KMgCuS2 in No. 13, at p = 1.5 GPa / DFT (r2SCAN) / volume 22 Å^3/atom